Crystal  Space group  Theory  Remark  Result
alpha-zirconium nitride chloride  -  a calculation of effective masses (r²SCAN on HSE06+D3's structure, without spin-orbit coupling)  or more  maximum directional electron effective mass 50 m0
Hf2NbHS6  No. 160  r²SCAN+D4  or more  maximum directional electron effective mass 50 m0; largest principal effective mass of holes 50 m0
TaMoSe3Br  No. 156  r²SCAN+D4  or more  maximum directional electron effective mass 50 m0; largest principal effective mass of holes 50 m0
SrLaCrS4  No. 107  r²SCAN+rVV10  or more  maximum directional electron effective mass 50 m0
Y2GeBr2  No. 166  r²SCAN+D4  or more  maximum directional electron effective mass 50 m0
Li2MnBr4  Cmmm  r²SCAN+U+rVV10  or more  maximum directional electron effective mass 50 m0; largest principal effective mass of holes 50 m0